{"compound": "Ti5Rh3", "space_group": "P6_3/mcm, no. 193", "system": "neutral Rh monovacancy (V_Rh), 32-atom supercell, Ti-rich conditions", "method": "LDA", "remark": "doubtful: it includes the strain energy of another functional's geometry", "formation energy E_f [eV]": 1.91}
{"compound": "ordered In0.625Al0.375Sb", "space_group": "Cm, no. 8", "system": "neutral Sb self-interstitial (Sb_i), relative to the pure elements, supercell of 48 atoms", "method": "r2SCAN", "formation energy E_f [eV]": 2.53}